First-principles data

Crystal  Case  Method  Remark  Initial-state In 1s core-level binding energy shift relative to the In average in the defect-free film [eV]  Defect-induced initial-state shift in the In 1s binding energy of the same atom [eV]
amorphous InGaZnO4 with a low mass density of 5.53 g cm⁻³  In atom (bonded to 5 O; 2.86 Å from the defect) at an O vacancy holding two H (charge +2; as one H on metal and a hydroxyl; the missing O was bonded to 2 In, 1 Ga and 1 Zn; nearest metals Ga at 1.7 Å, Zn at 2.0 Å, In at 2.6 Å, In at 2.9 Å and Ga at 3.1 Å)  r²SCAN  not checked against measurements; a learned potential made the glass; without the cell's charged background, about 0.2 eV higher per unit of positive charge; with the core hole its sign may differ  0.26  0.29